DFT results

Formula; Functional; Result
Fd-3m LaPt2(110) on F-43m BeTe(110); r2SCAN+rVV10; "minimum atom–atom distance between film and substrate 2.18 Å; interface dipole potential -0.908 eV"
film of YGe(010) on SrO(100); r2SCAN+rVV10; "minimum atom–atom distance between film and substrate 2.12 Å; interface dipole potential 1.93 eV"
film of Ni3S2(10-11) on cubic BN(100); r2SCAN+rVV10; "minimum atom–atom distance between film and substrate 1.88 Å; interface dipole potential -0.166 eV"
F-43m ZnTe(110) on P6222 CrSi2(10-10), fit 2; r2SCAN+rVV10; minimum atom–atom distance between film and substrate 2.40 Å
film of Mo5Ge3(110) on GaF3(10-14); r2SCAN+rVV10; "minimum atom–atom distance between film and substrate 2.11 Å; interface dipole potential -2.43 eV"
Pm-3m HfRu(110) on Fd-3m MgAl2O4(110); r2SCAN+rVV10; "minimum atom–atom distance between film and substrate 2.09 Å; interface dipole potential 1.08 eV"
film of NiSi2(111) on InGaZnO4(11-20); r2SCAN+rVV10; "minimum atom–atom distance between film and substrate 1.68 Å; interface dipole potential 0.569 eV"
film of NiSi2(110) on B6P(01-12); r2SCAN+rVV10; "minimum atom–atom distance between film and substrate 1.96 Å; interface dipole potential 0.0952 eV"